Calculated properties

L21 Cu₂ScAl by r2SCAN (remark: not checked against measurements) -> share of the projected density of states at the Fermi level (Cu d orbitals) 16 %
B2 MgAg by r2SCAN (remark: not checked against measurements) -> share of the projected density of states at the Fermi level (Mg s orbitals) 19 %, share of the projected density of states at the Fermi level (Mg p orbitals) 26 %, share of the projected density of states at the Fermi level (Ag s orbitals) 18 %, share of the projected density of states at the Fermi level (Ag p orbitals) 31 %, share of the projected density of states at the Fermi level (Ag d orbitals) 6 %
LuRu₃B₂ [P6/mmm, #191] by r2SCAN (remark: not checked against measurements; the lattice has imaginary phonons at 295 K in one or more functionals) -> share of the projected density of states at the Fermi level (Lu s orbitals) 1 %, share of the projected density of states at the Fermi level (Lu d orbitals) 4 %, share of the projected density of states at the Fermi level (Ru s orbitals) 1 %, share of the projected density of states at the Fermi level (Ru p orbitals) 2 %, share of the projected density of states at the Fermi level (Ru d orbitals) 86 %, share of the projected density of states at the Fermi level (B p orbitals) 7 %
beta′-AuZn by r2SCAN (remark: not checked against measurements; the lattice has imaginary phonons at 295 K in one or more functionals) -> share of the projected density of states at the Fermi level (Au s orbitals) 20 %, share of the projected density of states at the Fermi level (Au p orbitals) 22 %, share of the projected density of states at the Fermi level (Au d orbitals) 13 %, share of the projected density of states at the Fermi level (Zn s orbitals) 20 %, share of the projected density of states at the Fermi level (Zn p orbitals) 23 %, share of the projected density of states at the Fermi level (Zn d orbitals) 1 %
Hf2Ni2Sn [P4/mbm] by r2SCAN (remark: not checked against measurements; the lattice has imaginary phonons at 295 K in one or more functionals) -> share of the projected density of states at the Fermi level (Sn s orbitals) 1 %, share of the projected density of states at the Fermi level (Sn p orbitals) 9 %
LaNi2Si [R-3m] by r2SCAN (remark: not checked against measurements) -> share of the projected density of states at the Fermi level (La s orbitals) 3 %, share of the projected density of states at the Fermi level (La p orbitals) 1 %, share of the projected density of states at the Fermi level (La d orbitals) 30 %, share of the projected density of states at the Fermi level (La f orbitals) 3 %, share of the projected density of states at the Fermi level (Ni s orbitals) 3 %, share of the projected density of states at the Fermi level (Ni p orbitals) 4 %